First-principles data

(100) Sr$_{2}$CuO$_{2}$ClI surface (No. 107), 5.9 Å thick film by DFT-r2SCAN => D(E) averaged from about 0.2 eV below to about 0.2 eV above E$_{F}$ 0.318 states/eV per atom